First-principles data

When the reaction CH3OH* + F* → CH3O* + HF* on Mo(111) is calculated with harmonic transition-state theory on r2SCAN+rVV10//rev-vdW-DF2 (remark: the same calculation in rev-vdW-DF2 missed its lab check on barriers), the log10 of the backward rate constant in s⁻¹ (300 °C, per site at unit coverages) is 12.5.

We ran harmonic transition-state theory on r2SCAN+rVV10//rev-vdW-DF2 on the reaction Ru(CO)3* → Ru(CO)2* + CO* on Ru(10-11) (remark: the same calculation in rev-vdW-DF2 missed its lab check on barriers; the barrier may be too low, as DFT didn't follow the whole path; an earlier saddle may be higher) and found that its log10 of the backward rate constant in s⁻¹ (300 °C, per site at unit coverages) is 5.9.